Calculations on Tm$_2$CuFeO$_6$ (P2$_1$/c) with r2SCAN+U with independent particles and r2SCAN+U's gap yield a polarization-dependent absorption edge shift of 0.33 eV, an independent-particle electronic dielectric constant of 11.84, a linear absorption coefficient at a wavelength of 589 nm of 8.53 per μm and a photovoltaic efficiency limit for an absorber thickness of 50 nm of 4.9 %.
With r2SCAN+rVV10, we obtain for the (001) Cd$_2$TeSe surface (I$\bar{4}$2d) a specific surface energy of 0.49 J/m2.